Calculations on interstitial O in amorphous InGaZnO4 (at a site where it rests at charge 0 as a peroxide ion, with O bonded to In at 2.12 Å, In at 2.16 Å, and O bonded to In at 2.11 Å) with HSE06 (relaxed in HSE06) (remark: a learned potential made the glass; not checked against measurements, and a related check on crystals missed; one site in one model) yield an effective correlation energy U of -0.26 eV.